Simulation summary

When an O atom (bonded to 1 Ga and 3 Zn at 1.87 to 2.17 Å) in low-density amorphous InGaZnO₄ (5.53 g/cm³) (defect-free, quenched sample 8) is calculated with LAK on r2SCAN geometries (remark: such values missed their lab check; a learned potential made the glass), the ¹⁷O QCC (C_Q) is 4.38 MHz.